Computed values

With LDA, we obtain for Sr3CoC3N3 (space group No. 176) (remark: doubtful: it includes the strain energy of another functional's geometry) a formation energy from the elements of -0.76 eV per atom.
Calculations on intermetallic Ti4Mo2CoNi (space group No. 139) with RPA@PBEsol (remark: doubtful: it includes the strain energy of another functional's geometry) yield a formation energy from the elements of -0.22 eV per atom.
Calculations on VPt12Zn3 (space group P4/mmm) with N12 yield a formation energy from the elements of -0.39 eV per atom.
With SevenNet-l3i5 (machine-learned potential), we obtain for hafnium zirconium nickel antimonide (HfZrNi12Sb2) (space group No. 139) a formation energy from the elements of -0.33 eV per atom.